crystal & symmetry & case & theory & remark & result \\
\hline
a-In–Ga–Zn–O with cation ratio In:Ga:Zn = 4:2:3 & - & Ga atom (with a share of the trapped electrons; neighbours O at 1.85, 1.96 and 1.98 Å; nearest metal Zn at 2.46 Å; 2.91 Å from the defect) at an O vacancy holding one H (charge -1; as H on metal; the missing O was bonded to 2 In and 1 Ga; nearest metals In at 1.9 Å, In at 2.1 Å, Ga at 2.9 Å, In at 3.1 Å and Ga at 3.2 Å) & LAK on r²SCAN geometries & such values missed their lab check; a learned potential made the glass; it may ionize in a larger cell; metals trap two of the electrons, and in HSE06 such forms are almost never as stable as charge +1; includes a lasting rearrangement of the glass & nuclear quadrupole coupling constant C_Q of ⁷¹Ga 29.1 MHz; η (EFG) 0.64 \\
beta-silicon nitride & - & C$_{Si}$ defect, charge 0, atom: N with 1 C at 1.52 Å and 2 Si at 1.76 to 1.77 Å, 1.5 Å from the defect & HSE06 ΔSCF on r²SCAN geometries & such values missed their lab check & N 1s XPS chemical shift vs. the equivalent site in the defect-free crystal 0.57 eV; ΔE$_B$(N 1s) relative to the perfect-crystal N site average 0.26 eV \\
cyclo[CCCCH(O)CHCH] surface species on molybdenum (321) & - & - & rev-vdW-DF2 & this method missed its lab check & reaction energy to form it from the gases H$_2$O, CH$_4$ and H$_2$ 4.98 eV \\
Hf-substituted anatase TiO$_2$ (5 Hf on Ti sites per 8 formula units) & - & SQS, no configurational averaging, zero stress, space group: P2, axes: ideal anatase cell, a ≤ b & PBEsol on r²SCAN+rVV10 geometries & not checked against measurements & a-axis Born effective charge averaged over the O atoms -2.85 e; mean Born charge of oxygen in the b direction -2.85 e; mean Born effective charge Z*$_{cc}$ of O -2.58 e \\
Ni$_3$Sn & Pmmn, #59 & lattice constants a < c < b & DFT-r2SCAN & - & lattice constant a 4.224 Å; b-axis length 5.279 Å; c lattice constant 4.495 Å \\
BeTe & F-43m & extrinsic stacking fault on (111) & DFT-r2SCAN & - & dilatation normal to the fault plane 0.039 Å; −eΔφ across the fault, going toward the cation face (φ = electrostatic potential) -0.042 eV \\
formation of TaF$_4$* and an adsorbed nitrogen atom from TaNF$_4$* on nitrogen-terminated ε-TaN(10$\bar{1}$1) & - & - & r²SCAN+rVV10//rev-vdW-DF2 & this method puts whole depositions too far uphill & ΔE$_{rxn}$ (species adsorbed separately) 0.46 eV \\
P21/c monoclinic phase of ZrO$_2$ with Bi dopants at 6.25% of cation sites and charge-neutralizing O vacancies at 1.56% of sites & - & fully relaxed, single Zr$_{30}$Bi$_2$O$_{63}$ SQS & HSE06 on r²SCAN+rVV10 geometries & not checked against measurements & E$_{HOMO}$ − E$_{HOMO}$(polar Pca2_1 phase), anion-aligned 0.06 eV; ΔE$_C$ relative to the polar Pca21 phase (aligned at the anions) -0.02 eV \\